Pd<sub>6</sub>AuCu<sub>2</sub>Sn<sub>3</sub> (Pmmm, No. 47) / SevenNet-0 (machine-learned potential) / frequency of the lowest Γ-point optical mode (negative values denote imaginary frequencies): 27.01 cm^-1
C<sub>10</sub>H<sub>10</sub>Cl<sub>2</sub>CdN<sub>6</sub>O<sub>2</sub> (P-1, No. 2) / r²SCAN+D3(BJ) / frequency of the lowest Γ-point optical mode (negative values denote imaginary frequencies): 25.77 cm^-1
Mg<sub>4</sub>Pt<sub>2</sub>PdAu (R-3m, No. 166) / DFT (PBEsol) / frequency of the lowest Γ-point optical mode (negative values denote imaginary frequencies): 68.16 cm^-1
Ir<sub>6</sub>Pt (C2/m, No. 12) / HSE06 hybrid DFT / frequency of the lowest Γ-point optical mode (negative values denote imaginary frequencies): 126.6 cm^-1
AlGaV<sub>2</sub>O<sub>8</sub> (Cm, No. 8) / MACE-MPA-0 (machine-learned potential) / frequency of the lowest Γ-point optical mode (negative values denote imaginary frequencies): 80.28 cm^-1
C8H6N2O2Te4 (P-1) / rVV10 / frequency of the lowest Γ-point optical mode (negative values denote imaginary frequencies): 36.59 cm^-1
Ni7CoIn4 (P-6m2) / MACE-MPA-0 (machine-learned potential) / frequency of the lowest Γ-point optical mode (negative values denote imaginary frequencies): -71.32 cm^-1
Ir<sub>3</sub>Pt<sub>4</sub> (Imm2, No. 44) / SevenNet-0 (machine-learned potential) / frequency of the lowest Γ-point optical mode (negative values denote imaginary frequencies): 36.51 cm^-1
BaAg<sub>2</sub>Si (P6<sub>3</sub>/mmc, No. 194) / PET-MAD-S 1.6 (machine-learned potential) / frequency of the lowest Γ-point optical mode (negative values denote imaginary frequencies): 40.44 cm^-1
InGaAlN<sub>3</sub> (P3m1, No. 156) / PET-MAD-S 1.6 (machine-learned potential) / frequency of the lowest Γ-point optical mode (negative values denote imaginary frequencies): 97.17 cm^-1
RhNiAl<sub>2</sub> (Fm-3m, No. 225) / DFT (PBEsol) / frequency of the lowest Γ-point optical mode (negative values denote imaginary frequencies): 168.2 cm^-1
SrY<sub>4</sub>Ag<sub>5</sub> (P4/mmm, No. 123) / r2SCAN meta-GGA / frequency of the lowest Γ-point optical mode (negative values denote imaginary frequencies): 34.06 cm^-1